[r2SCAN+U] F8Mn3Tl2 (space group R-3m): shear modulus = 12 GPa, Young's modulus = 31 GPa